Within DFT-PBEsol, BaRh2Zn2 (space group I4/mmm) is found to have a density of states within about 0.2 eV of the Fermi level of 0.442 states/eV per atom.
Within DFT-HSE06, the ZrNbN (100) surface (space group No. 129) (film thickness 9.9 Å) is found to have a density of states within about 0.2 eV of the Fermi level of 0.395 states/eV per atom.
Within MGGAC, the BaAu2SnSb (100) surface (space group No. 119) (film thickness 9.4 Å) is found to have a density of states within about 0.2 eV of the Fermi level of 0.422 states/eV per atom.
Within DFT-r2SCAN, Zr3Ir2AuAl3 (space group No. 189) is found to have a density of states within about 0.2 eV of the Fermi level of 0.273 states/eV per atom.
Within r2SCAN+SOC, PdV2S2Se4 (space group No. 12) is found to have a density of states within about 0.2 eV of the Fermi level of 0.262 states/eV per atom.
Within r2SCAN+SOC, the LaPt2ZnSi (100) surface (space group No. 129) (film thickness 4.2 Å) is found to have a density of states within about 0.2 eV of the Fermi level of 0.537 states/eV per atom.
Within DFT-PBEsol, the ScIrAl2 (001) surface (space group No. 63) (film thickness 3.5 Å) is found to have a density of states within about 0.2 eV of the Fermi level of 0.842 states/eV per atom.
AlB2-type GdB2 was studied in PBEsol+SOC, where its density of states within about 0.2 eV of the Fermi level equals 0.505 states/eV per atom, its largest spin moment on one atom equals 6.810 μB and its largest orbital moment on one atom, in size equals 0.009 μB.
The (10-10) surface of Hf2Co3Al (space group P63/mmc) (13.0 Å film) was studied in DFT-r2SCAN (remark: doubtful: the cells may be in different spin or electronic states, so their differences needn't come from the stated change), where its density of states within about 0.2 eV of the Fermi level equals 0.892 states/eV per atom.
Within DFT-HSE06, the ZnSn4 (110) surface (space group No. 68) (film thickness 11.3 Å) is found to have a density of states within about 0.2 eV of the Fermi level of 0.333 states/eV per atom.
The (10-10) surface of Y3Pd2Zn (space group P-3m1) (12.8 Å film) was studied in r2SCAN+rVV10, where its density of states within about 0.2 eV of the Fermi level equals 0.629 states/eV per atom.
Sc2ZrCo3 (space group P4/mmm) was studied in DFT-PBEsol, where its density of states within about 0.2 eV of the Fermi level equals 0.649 states/eV per atom, its spin polarisation near the Fermi level equals 13.58 %, its shear modulus (Hill average) equals 60.04 GPa, its Young's modulus (Hill average) equals 156.5 GPa, its elastic constant C11 equals 223.0 GPa and its elastic constant C12 equals 98.36 GPa.
A (001) slab of Co2Ag2Cu (~11 Å thick, indexed on the ordered crystal's axes) was studied in TM, where its density of states within about 0.2 eV of the Fermi level equals 0.816 states/eV per atom, its spin polarisation near the Fermi level equals -63.10 % and its largest spin moment on one atom equals 1.824 μB.
The (110) surface of Co3Cu2Al8 (space group Cmmm) (19.6 Å film) was studied in DFT-HSE06, where its density of states within about 0.2 eV of the Fermi level equals 0.262 states/eV per atom.
Within DFT-PBEsol, the Ca2Pt2Sn (100) surface (space group No. 71) (film thickness 8.9 Å) is found to have a density of states within about 0.2 eV of the Fermi level of 0.692 states/eV per atom.
Within v2-sregTM, Sc2RuPd (space group P4/mmm) is found to have a density of states within about 0.2 eV of the Fermi level of 0.302 states/eV per atom and a mean Fermi velocity of 5.064 10⁵ m/s.
the L12 Fe3Ge (311) surface (film thickness 6.5 Å) was studied in EV93, where its density of states within about 0.2 eV of the Fermi level equals 0.601 states/eV per atom, its spin polarisation near the Fermi level equals -39.38 % and its largest spin moment on one atom equals 2.640 μB.
The (001) surface of La3In2Ga2 (space group C2/m) (7.8 Å film) was studied in BLYP, where its density of states within about 0.2 eV of the Fermi level equals 1.055 states/eV per atom.
Within DFT-HSE06, a (10-10) film of SnAs (about 10 Å thick) (remark: doubtful) is found to have a density of states within about 0.2 eV of the Fermi level of 0.344 states/eV per atom.
Within DFT-r2SCAN, a (010) slab of Pt2B (t ≈ 8 Å, outermost Pt atoms replaced with Au) is found to have a density of states within about 0.2 eV of the Fermi level of 0.305 states/eV per atom.
Within TM, the (110) surface of BeCu (space group Pm-3m) (3.8 Å film) (remark: doubtful) is found to have a density of states within about 0.2 eV of the Fermi level of 0.465 states/eV per atom.
Within DFT-PBEsol, a (010) film of Zr3Pt3ZnAl2 (about 12 Å thick ({10-10} on the underlying hexagonal axes), with Cu for the outermost Pt) is found to have a density of states within about 0.2 eV of the Fermi level of 0.785 states/eV per atom.
BaYPt2 (space group P4/mmm) was studied in HSE12, where its density of states within about 0.2 eV of the Fermi level equals 0.345 states/eV per atom and its mean Fermi velocity equals 8.320 10⁵ m/s.
Within r2SCAN+D3(BJ)+SOC, the YSc2N (11-20) surface (space group No. 166) (film thickness 8.1 Å) is found to have a density of states within about 0.2 eV of the Fermi level of 1.007 states/eV per atom.